Task: estimate the rev-vdW-DF2 result for the band of the Hf-Cl stretch of Cl bonded to Hf (the lower in wavenumber of 2 such; one mode per cell) at the reacting site after the step N-H* + HfCl4 → N-HfCl3* + HCl on aminated monoclinic HfO$_2$(001) bearing 3.8 μ-NH$_2$ and 3.8 μ-OH per nm² (1.1 nm² cell) (remark: such values missed their lab check in r2SCAN+rVV10; the product may have lower forms; less sure, as it couples to atoms that were held).
Answer: harmonic wavenumber 315 cm-1

Task: estimate the PBEsol at r²SCAN's lattice result for Li on Ga's site next to Mn on Ga's site in wurtzite GaN in P63mc (charge 0, Cs symmetry, local vibrational mode: the highest of 7, mostly of atoms other than the defect's Li).
Answer: harmonic wavenumber 787 cm-1

Task: estimate the PBEsol result for the band of the O-C stretch of CH2 bonded to C and O (the highest in wavenumber of 3 such; one mode per cell) at the reacting site after the step O-H* + Hf(OEt)4 → O-Hf(OEt)3* + EtOH on (101)-oriented alpha-cristobalite SiO$_2$ with 4.9 Q3 Si-OH surface sites per nm² (1.6 nm² cell) (remark: such values missed their lab check in r2SCAN+rVV10; the product may have lower forms).
Answer: harmonic wavenumber 1193 cm-1

Task: estimate the rev-vdW-DF2 result for the band of the scissor of CH2 bonded to two C (one mode per cell) at the reacting site after the step N-H* + Ru(EtCp)(dmpd) → N-Ru(EtCp)* + Hdmpd (dmpd = 2,4-dimethylpentadienyl) on β-Si3N4(0001) with 6.0 NH2 and 6.0 NH per nm² (1.5 nm² cell) (remark: such values missed their lab check in r2SCAN+rVV10; the product may have lower forms).
Answer: harmonic wavenumber 1413 cm-1

Q: What does PBEsol give for the band of the O-H stretch of OH bonded to Hf and Si (2 modes per cell) at the reacting site after the step O-H* + HfCl4 → O-HfCl3* + HCl on OH-functionalized Si(111) surface with one group bonded to each top-layer Si (1.2 nm² cell) (remark: an idealized termination; the product may have lower forms)?
A: The harmonic wavenumber (intensity-weighted mean) is 3550 cm-1.

Q: What does rev-vdW-DF2 give for the band of the in-plane vibration of H bonded to three Ru (mixed with the up-and-down vibration of H bonded to three Ru; the higher in wavenumber of 2 such; 3 modes per cell) at the reacting site after the step SiH3* → SiH2* + H* (earlier: SiH4 dissociates at its bond to H) on bare Ru(0001) surface (1.0 nm² cell) (remark: such values missed their lab check in r2SCAN+rVV10; other bonds also changed, which the equation doesn't show; the product may have lower forms)?
A: The harmonic wavenumber (intensity-weighted mean) is 737 cm-1.

Task: estimate the rev-vdW-DF2 result for the band of the antisymmetric deformation of CH3 bonded to N (4 modes per cell) at the reacting site after the step SiMe3(NMe2) → SiMe3* + NMe2* on bare (010) facet of β-phase Ga$_2$O$_3$ (1.4 nm² cell) (remark: such values missed their lab check in r2SCAN+rVV10; the product may have lower forms).
Answer: harmonic wavenumber (intensity-weighted mean) 1453 cm-1

Q: What does PBEsol give for the band of the antisymmetric C-H stretch of CH3 bonded to two Zn (the lower in wavenumber of 2 such; one mode per cell) at the reacting site after the step AlMe2* → AlMe* + Me* (earlier: AlMe3 monomer dissociates at its bond to Me) on bare a-InGaZnO$_4$ (1.2 nm² cell) (remark: such values missed their lab check in r2SCAN+rVV10; one small patch, and a learned potential made the glass; the product may have lower forms)?
A: The harmonic wavenumber is 2973 cm-1.

Q: What does r²SCAN+rVV10 give for the band of the bend of OH bonded to three La (the 3rd highest in wavenumber of 4 such; 2 modes per cell) at the reacting site before the step O-H* + HfCl4 → O-HfCl3* + HCl on La$_2$O$_3$(0001) (hexagonal, hydroxylated, 10.0 OH/nm²) (1.2 nm² cell) (remark: such values missed their lab check in r2SCAN+rVV10; one of several forms of this termination)?
A: The harmonic wavenumber (intensity-weighted mean) is 560 cm-1 and the harmonic wavenumber with D in place of H is 434 cm-1.

Task: estimate the rev-vdW-DF2 result for the band of the O-H stretch of hydrogen-bonded OH bonded to three Al (the highest in wavenumber of 3 such; one mode per cell) at the reacting site after the step O-H* + SiMe3(NMe2) → O-SiMe3* + HNMe2 on hydroxylated α-Al$_2$O$_3$(1$\bar{1}$02) slab bearing 4.1 terminal and 4.1 bridged OH per square nanometer of surface (1.2 nm² cell) (remark: such values missed their lab check in r2SCAN+rVV10; the product may have lower forms).
Answer: harmonic wavenumber 2752 cm-1

Q: What does r2SCAN give for the N$_\text{P}$-Te$_\text{P}$ associate in GaP (charge +1, Cs symmetry, local vibrational mode: the 3rd highest of 3)?
A: The harmonic wavenumber is 472 cm-1, the harmonic wavenumber (64-site cell, one k-point) is 479 cm-1 and the harmonic wavenumber (¹⁵N in place of ¹⁴N at the defect's N) is 458 cm-1.

Q: What does rev-vdW-DF2 give for the band of the rock of CH3 bonded to Si (mixed with the antisymmetric Si-C stretch of CH3 bonded to Si; the 3rd highest in wavenumber of 3 such; 3 modes per cell) at the reacting site after the step S-H* + SiMe3(NMe2) → S-SiMe3* + HNMe2 on Ge(100)-(2×1), with one SH and one H on each dimer, and every SH on the same side of the row (1.3 nm² cell) (remark: the product may have lower forms)?
A: The harmonic wavenumber (intensity-weighted mean) is 672 cm-1.

Q: What does PBEsol give for the Se$_\text{S}$-H$_\text{i}$ associate in molybdenite (MoS$_2$) in #194 (2H polytype, at the measured lattice, charge 0, C1 symmetry, local vibrational mode: the 3rd highest of 3, a bend or wag of H across its bond to S)?
A: The harmonic wavenumber is 447 cm-1.

Task: estimate the r2SCAN result for the B$_\text{In}$-H$_\text{i}$ associate in InP (charge -1, C3v symmetry, local vibrational mode: the 7th highest of 7 found about its light atoms, 2-fold degenerate, in a phonon gap) (remark: its lab check passed, but had no case like this; the defect has a further local mode, which wasn't calculated).
Answer: harmonic wavenumber 227 cm-1 and harmonic wavenumber (¹⁰B in place of ¹¹B at the defect's B) 228 cm-1

Task: estimate the HSE06 at r²SCAN's lattice result for the C$_\text{Si}$-F$_\text{C}$ associate in 4H-SiC in #186 (4H polytype, charge +2, Cs symmetry, local vibrational mode: the 2nd highest of 3, mostly of atoms other than the defect's C and F, in a phonon gap) (remark: its lab check passed, but had no case like this).
Answer: harmonic wavenumber 697 cm-1

Task: estimate the PBEsol at r²SCAN's lattice result for the N$_\text{As}$-S$_\text{As}$ associate in GaAs (charge +1, Cs symmetry, local vibrational mode: the highest of 3) (remark: the cell may be too small).
Answer: harmonic wavenumber (64-site cell, one k-point) 453 cm-1